Compound & Space group & System & Functional & Result \\
\hline
diamond cubic Si & Fd$\bar{3}$m, no. 227 & substitutional tungsten atom (WSi), charge 0, spin 1, about Td symmetry, nucleus: Si with 4 Si at 2.36 Å, 4.53 Å from the atom with the most spin, mean of 12 alike & PBEsol on HSE06 geometries & Voronoi spin population of the atom 0.004 electrons \\
4H-CSi & P6$_3$mc, no. 186 & vacancy–titanium complex (VC–TiSi), 4H polytype, charge +1, spin 1/2, on the hexagonal site of C and the quasi-cubic site of Si, about Cs symmetry, nucleus: Si with 4 C at 1.89 to 1.91 Å, 3.37 Å from the atom with the most spin & PBEsol on HSE06 geometries & Voronoi spin population of the atom 0.004 electrons \\
monoclinic HfO$_2$ & P2$_1$/c, no. 14 & interstitial cobalt (Co$_{i}$), charge +1, spin 1, about Ci symmetry, nucleus: Hf with 7 O at 2.04 to 2.24 Å, 3.79 Å from the atom with the most spin, mean of 2 alike & HSE06 hybrid DFT & Voronoi spin population of the atom 0.002 electrons; d-orbital spin population in the atom's PAW sphere 0.002 electrons \\